Calculated properties

## monoclinic hafnium(IV) oxide, hafnium self-interstitial (Hfᵢ), charge -1, spin 1/2, about C1 symmetry, nucleus: Hf with 6 O at 2.11 to 2.50 Å and 3 Hf at 2.61 to 2.84 Å, part of the defect and with the most spin
PBEsol on HSE06 geometries results
remark: hardly checked against measurements for such a metal; the orbital term is left out, and may be large; the isotropic part lacks core polarization
A_iso(¹⁷⁷Hf): 83.5 MHz
axial hyperfine constant b of hafnium-177 with A∥ = a + 2b: 25.5 MHz